Ca2GaSe4 in P2_1/c
functional: r2SCAN+rVV10
formation energy from the elements: -1.50 eV per atom

PuIr3B2 in P6/mmm
functional: r2SCAN meta-GGA
formation energy from the elements: -0.67 eV per atom

NaSrFeF6 in P2_12_12_1
functional: r2SCAN+U
formation energy from the elements: -3.28 eV per atom

Nd4O4S3 in Amm2
functional: r2SCAN+rVV10
formation energy from the elements: -3.12 eV per atom

AgCuHgSnS4 in I-4
functional: r2SCAN meta-GGA
formation energy from the elements: -0.35 eV per atom

RbCuTe3 in P-1
functional: r2SCAN+rVV10
formation energy from the elements: -0.43 eV per atom

DyCuIn in F-43m
functional: r2SCAN meta-GGA
formation energy from the elements: -0.40 eV per atom

Ag2SnTe2S in Cc
functional: r2SCAN meta-GGA
formation energy from the elements: -0.20 eV per atom

Ca3IrZn2 in Pnma
functional: r2SCAN meta-GGA
formation energy from the elements: -0.38 eV per atom

SrSnO2 in Pmmn
functional: HSE06+D3
formation energy from the elements: -2.06 eV per atom

dihafnium nitride in Pnnm, spin-restricted
functional: r2SCAN meta-GGA
formation energy from the elements: -1.35 eV per atom

Nb3N2 in R-3c
functional: r2SCAN+rVV10
formation energy from the elements: -1.20 eV per atom

Zn7Ni8CrO16 in C2/m
functional: HSE06 hybrid DFT
formation energy from the elements: -1.45 eV per atom

Ca5MnO6 in C2/m
functional: HSE06 hybrid DFT
formation energy from the elements: -2.80 eV per atom

MgHg2CdSe4 in I-42m
functional: r2SCAN+rVV10
formation energy from the elements: -0.65 eV per atom

ErCoSn in Pnma
functional: r2SCAN meta-GGA
formation energy from the elements: -0.50 eV per atom